Calculated properties

BaPt4Si4 (space group I4/m), (001) surface, 9.2 Å film | HSE06 (remark: doubtful: it includes the strain energy of another functional's geometry) | surface energy 1.16 J/m2
titanium manganese antimonide TiMnSb (space group P63/mmc, #194), (11-20) slab, 6.7 Å thick film | PET-OMat-S (machine-learned potential) | surface energy 0.90 J/m2
Co3Pt4Ni intermetallic (space group I4/mmm, #139), (100) slab, 5.7 Å thick film | MACE-MPA-0 (machine-learned potential) | surface energy 2.04 J/m2
beryllium cadmium sulfide BeCd3S4 (space group I-42m, #121), (100) slab, 14.0 Å thick film | HSE06 | surface energy 1.07 J/m2
Pt3Si (space group C2/m), (110) surface, 4.5 Å film | PET-OMat-S (machine-learned potential) | surface energy 1.30 J/m2
Ta5Nb2Co6 intermetallic (space group R-3m, #166), (10-11) slab, 8.4 Å thick film | HSE03 (remark: doubtful: it includes the strain energy of another functional's geometry) | surface energy 3.14 J/m2
WCuAl intermetallic (space group P3112, #151), (0001) slab, 10.6 Å thick film | HSE06 (remark: doubtful: it includes the strain energy of another functional's geometry) | surface energy 1.77 J/m2
Al3As3Ga2Sb2 (100) surface (space group Imm2, #44), 8.3 Å thick film | r2SCAN+SOC (remark: doubtful: it includes the strain energy of another functional's geometry) | surface energy 0.68 J/m2
strontium platinum germanide SrPtGe3 (space group I4mm, #107), (100) slab, 9.0 Å thick film | PBEsol | surface energy 0.86 J/m2
CHf2Se (11-20) surface (space group R3m, #160), 5.1 Å thick film | PBEsol | surface energy 2.30 J/m2
magnesium mercury telluride MgHg2Te3 (space group Imm2, #44), (010) slab, 13.8 Å thick film | HSE06 | surface energy 0.13 J/m2
Nb3MoRu intermetallic (space group Cmcm, #63), (001) slab, 9.0 Å thick film | r2SCAN | surface energy 2.68 J/m2